Calculated properties

Crystal; Case; Theory; Remark; Singlet–triplet splitting E(T) − E(S) [kJ mol⁻¹]
gaseous Mo(NH2NH)Cp2Cl; -; ωB97M-V//ωB97X-D3(BJ); -; 43.7
gaseous Cu(NH2)2I; -; PW6B95-D3(BJ)//ωB97X-D3(BJ); spin-contaminated; 14.0
gaseous Ru(Me-amd)2(NH2)2(CO); Me-amd: N,N'-dimethylacetamidinate; PBE0-D3(BJ)//ωB97X-D3(BJ); a species has a lower, rearranged form; 9.8
gaseous Mo(OSiH2OSiH2N(CH3)2)(N(CH3)2)3; -; r2SCAN-D4//ωB97X-D3(BJ); -; 24.5
gaseous RuO(CH3CH(CH3)O)F3; -; r2SCAN-D4//ωB97X-D3(BJ); -; 8.5
gaseous Ir(CH3CH(CH3)O)Cl2; -; ωB97M-V//ωB97X-D3(BJ); strong spin-orbit coupling is left out; 16.6